Computed values

rev-vdW-DF2 gives SiH2SiH2 adsorbed on Si-terminated C54-TiSi2(111) a shortest bond from adsorbate Si to surface Si of 2.47 Å, a shortest bond from adsorbate Si to surface Ti of 2.71 Å, a longest Si-H bond length within the adsorbate of 1.51 Å and a Si-Si bond length within the adsorbate of 2.39 Å.
HISS gives interstitial O in amorphous In-Ga-Zn-O with an In:Ga:Zn atomic ratio of 1:4:1 (at a site where it rests at charge 0 as a peroxide ion, with O bonded to Ga at 1.84 Å, Zn at 2.04 Å, and O bonded to In at 2.22 Å, Ga at 2.28 Å) (remark: a learned potential made the glass; not checked against measurements, and a related check on crystals missed; a single hole may be bound too weakly; one site in one model; includes a lasting rearrangement of the glass; a lower form of another sort isn't counted) an effective correlation energy U of -1.50 eV.
ωB97M-V//ωB97X-D3(BJ) gives removal of one neutral NSi₂H₆ fragment from the free SiH(NSi₂H₆)⁻ ion to leave SiH⁻ (remark: not checked against measurements) a dissociation energy at 0 K of 4.26 eV.
HSE06 predicts that the Cᵢ defect in hexagonal BN (μ_i = μ_i(pure element) for every species) (remark: a lower state may be missing; not checked against measurements) has a formation energy with Fermi level at valence band top (charge -2) of 13.39 eV.